DFT results

## MnFe2Ni9 in Cmmm, at 9 GPa
PBEsol results
atomic volume: 10.3 Å^3/atom

## monoclinic Cd2Zn4S3Te3 in Cm, biaxially strained by +1% in the (001) plane
PBE results
atomic volume: 26.8 Å^3/atom